Formula; Space group; Functional; Cell volume per atom [Å³ per atom]
Al₆Ga₂Ru; P6̄2m; PBEsol; 15.8